First-principles data

Task: estimate the DFT-LDA result for tetragonal manganese iron hafnium germanide MnFeHfGe₂ (space group I4̄m2).
Answer: density of states within about 0.2 eV of the Fermi energy 0.653 states/eV per atom, spin polarization P close to the Fermi level -33.80 %, G_H 62.16 GPa, E_VRH 167.6 GPa, c11 245.3 GPa and c12 160.2 GPa